Simulation summary

We ran HSE06 on a complex of a S dopant on a N site and a Li dopant on an Al site in 2H-aluminum nitride (charge +1, spin 1, about Cs symmetry, nucleus: Al with 4 N at 1.88 to 1.90 Å, 4.62 Å from the atom with the most spin, mean of 2 alike) (remark: the isotropic part lacks core polarization) and found that its smallest-magnitude principal value of the ²⁷Al hyperfine tensor is 0.90 MHz, its ²⁷Al principal hyperfine constant A_ii (middle in magnitude) is 0.95 MHz and its ²⁷Al principal hyperfine constant A_ii (largest in magnitude) is 2.36 MHz.